Crystal	Symmetry	System	Functional	Remark	Computed band gap [eV]	experiment
NaCl-type SrS(001) slab	-	14.8 Å film	HSEsol	-	3.24	bulk SrS (Fm-3m): band gap 4.1 eV (298 K)
Li2 Nb1 O6 Ta1	R-3	-	PBEsol	doubtful: the cell's symmetry or starting geometry may have kept it from a lower structure	2.53	-